Simulation summary

PBEsol ΔSCF on r2SCAN+rVV10 geometries predicts that a surface Ru atom (bonded to 9 Ru, and to C of the adsorbate; level with the adsorbate-free surface's top heavy atom; one of 3 alike) beside reacted HfCp2Me2 (split into C11H13Hf (on Ru) and CH3 (on Ru)) on Ru(0001) (clean surface) (at a coverage of 0.99/nm²) (remark: its lab check passed, but had no case like this; other products may be lower) has a core-level Ru 3d5/2 binding energy (from the Fermi level, calibrated to one measured line) of 279.80 eV and a core-level Ru 3d5/2 binding-energy shift (relative to the substrate's own line) of -0.19 eV.